Calculated properties

[r2SCAN+rVV10] P63/mmc TaS2(0001) on P63/mmc Hf(0001), fit 2: separation work = 4.80 J/m², shortest nearest-neighbour distance across the interface = 2.58 Å, ΔΦ (film relative to the substrate) = 1.40 eV